the reaction Ir(cyclo[CCH2CH2CHCHCH2CH2CH])(MeCp)* → Ir(MeCp)* + cyclo[CCH2CH2CHCHCH2CH2CH]* on Ir(100); harmonic transition-state theory on r2SCAN+rVV10//rev-vdW-DF2 (remark: the same calculation in rev-vdW-DF2 missed its lab check on barriers; an adsorbate's ring lies on the surface, and has nearly left its metal; a much lower path may exist; no saddle, and the path may rise further); 200 °C forward rate constant, log10(k/s⁻¹) 2.5; 300 °C forward rate constant, log10(k/s⁻¹) 4.5; 400 °C forward rate constant, log10(k/s⁻¹) 5.9
reaction Rh(C2H4)2(Cp)* → Rh(C2H4)(Cp)* + C2H4* on Rh(100); harmonic transition-state theory on optB88-vdW//rev-vdW-DF2 (remark: the same calculation in rev-vdW-DF2 missed its lab check on barriers; an adsorbate's ring lies on the surface, and has nearly left its metal; an earlier saddle may be higher); 200 °C forward rate constant, log10(k/s⁻¹) 12.9; 300 °C forward rate constant, log10(k/s⁻¹) 12.8; 400 °C forward rate constant, log10(k/s⁻¹) 12.8
reaction TiCp2* → Ti(cyclo[CCHCHCHCH])(Cp)* + H* on Si/Ti-terminated Ti5Si3(0001); harmonic transition-state theory on r2SCAN+rVV10//rev-vdW-DF2 (remark: the same calculation in rev-vdW-DF2 missed its lab check on barriers; run without spin, with rev-vdW-DF2's change with spin added; the program warned about an electronic state); 200 °C forward rate constant, log10(k/s⁻¹) 5.7; 300 °C forward rate constant, log10(k/s⁻¹) 6.9; 400 °C forward rate constant, log10(k/s⁻¹) 7.7
the reaction Ru(CH2CHCHCH2)(PhEt)* + O* → Ru(CH2CHCHCH)(PhEt)* + OH* on Ru(10-11), PhEt: ethylbenzene; harmonic transition-state theory on RPBE//rev-vdW-DF2 (remark: an adsorbate's ring lies on the surface, and has nearly left its metal); lg(k$_{f}$/s⁻¹) at 200 °C, site-normalised, unit coverages -2.4; lg(k$_{f}$/s⁻¹) at 300 °C, site-normalised, unit coverages 0.4; lg(k$_{f}$/s⁻¹) at 400 °C, site-normalised, unit coverages 2.3